Computed values

Crystal, Symmetry, Method, Remark, Result
BeHgMnTe₃, Imm2, PBEsol, not the ground state, E_form -0.08 eV per atom
LaV₂Si₂C, P4/mmm, LDA, -, wavenumber of the lowest-lying optical phonon at the Brillouin zone centre (negative if imaginary) 162.8 cm-1